DFT (PBEsol) run on bare iridium (111) substrate, band of the symmetric Mo-F stretch of F bonded to Ir and Mo (mixed with the Ir-Mo stretch of Mo bonded to five F and Ir; skeletal bend at Mo bonded to five F and Ir; the lower in wavenumber of 2 such; one mode per cell) at the reacting site after the step MoF6 → MoF5* + F*, lateral cell size 1.0 nm² (remark: not checked against measurements; the product may have lower forms) finished: infrared intensity (per cell, field normal to the surface) = 10 km/mol
DFT (PBEsol) run on hydroxylated α-cristobalite SiO₂(101) (single silanols, 4.9 OH/nm²), band of the Si-O stretch of OH bonded to Si (one mode per cell) at the reacting site after the step O-HfCl3* + MeOH → O-HfCl2(OMe)* + HCl (earlier: HfCl4 binds at O-H and loses Cl as HCl), lateral cell size 1.6 nm² (remark: not checked against measurements; the product may have lower forms) finished: infrared intensity (per cell, field normal to the surface) = 45 km/mol
r2SCAN+rVV10 run on bare hexagonal La2O3(0001), band of the symmetric N-C stretch of CH3 bonded to N (one mode per cell) at the reacting site after the step SiMe3(NMe2) → SiMe3* + NMe2*, 1.2 nm² cell (remark: not checked against measurements; the product may have lower forms) finished: infrared intensity (per cell, field normal to the surface) = 70 km/mol
DFT (PBEsol) run on β-Si₃N₄(0001) with NH₂ and NH coverages of 6.0 and 6.0 nm⁻², band of the symmetric N-H stretch of NH2 bonded to Hf (2 modes per cell) at the reacting site after the step N-Hf(NH2)(NMe2)2* + NH3 → N-Hf(NH2)2(NMe2)* + HNMe2 (earlier: Hf(NMe2)4 binds at N-H and loses NMe2 as HNMe2, then NH3 replaces the grafted group's NMe2 with NH2, releasing HNMe2), lateral cell size 1.5 nm² (remark: not checked against measurements; another conformer than in r2SCAN+rVV10; the product may have lower forms; rough, from few k-points) finished: infrared intensity (per cell, summed over both in-plane directions) = 3.7 km/mol
rev-vdW-DF2 run on clean Si(001)-2×1, band of the antisymmetric Si-C stretch of C bonded to four Si (mixed with the rock of SiH3 bonded to Si; rock of SiH2 bonded to C and Si; the lower in wavenumber of 2 such; one mode per cell) at the reacting site after the step Si2H6(g) → Si2H5* + H* (at the two atoms of one dimer (bare Si and bare C)), 2.4 nm² cell (remark: not checked against measurements; the product may have lower forms; less sure, as it couples to atoms that were held) finished: infrared intensity (per cell, field normal to the surface) = 0.0 km/mol
DFT (PBEsol) run on bare ruthenium (0001) substrate, band of the antisymmetric stretch of H bonded to B and Ru (mixed with the symmetric stretch of H bonded to B and Ru; the lower in wavenumber of 2 such; one mode per cell) at the reacting site after the step BH3 → BH2* + H*, lateral cell size 1.0 nm² (remark: not checked against measurements; the product may have lower forms) finished: infrared intensity (per cell, field normal to the surface) = 0.0 km/mol
rev-vdW-DF2 run on amorphous InGaZnO4 with 6.9 OH per nm², band of the Ga-O stretch of OH bonded to Ga (the lower in wavenumber of 2 such; one mode per cell) at the reacting site before the step O-H* + O-AlMe2* → (O)2AlMe* + CH4 (earlier: AlMe3 monomer binds at O-H and loses Me as CH4), 1.2 nm² cell (remark: not checked against measurements; one small patch, and a learned potential made the glass) finished: infrared intensity (per cell, field normal to the surface) = 6.3 km/mol
rev-vdW-DF2 run on hydroxylated α-Al₂O₃(0001) surface with 15.3 bridging OH groups per nm², band of the O-H stretch of hydrogen-bonded OH bonded to two Al (one mode per cell) at the reacting site after the step O-H* + RuCp2 → O-Ru(C5H5)* + CpH, lateral cell size 1.4 nm² (remark: not checked against measurements; the product may have lower forms) finished: infrared intensity (per cell, field normal to the surface) = 0.2 km/mol
rev-vdW-DF2 run on Ge(001)-(2×1) surface terminated with chlorine except at the reaction site, band of the antisymmetric Si-H stretch of SiH3 bonded to Ge (2 modes per cell) at the reacting site after the step SiH4(g) → SiH3* + H* (at the two atoms of one dimer (bare Ge and bare Ge)), lateral cell size 2.6 nm² (remark: not checked against measurements; the product may have lower forms) finished: infrared intensity (per cell, field normal to the surface) = 1.1 km/mol
r2SCAN+rVV10 run on bare Mo(110), band of the antisymmetric Mo-C stretch of C bonded to three Mo and O (mixed with the skeletal bend at C bonded to three Mo and O; one mode per cell) at the reacting site after the step W(CO)6 → W(CO)5* + CO*, 1.1 nm² cell (remark: not checked against measurements; the product may have lower forms) finished: infrared intensity (per cell, field normal to the surface) = 0.1 km/mol
r2SCAN+rVV10 run on zinc-blende ZnS(110) slab bearing two intact H₂S, one SH and one H for every three surface Zn atoms, band of the bend of SH bonded to Si and Zn (mixed with the rock of CH3 bonded to Si; the higher in wavenumber of 2 such; one mode per cell) at the reacting site after the step S-H* + SiMe3(NMe2) → S-SiMe3* + HNMe2, lateral cell size 1.2 nm² (remark: not checked against measurements; the product may have lower forms) finished: infrared intensity (per cell, field normal to the surface) = 0.7 km/mol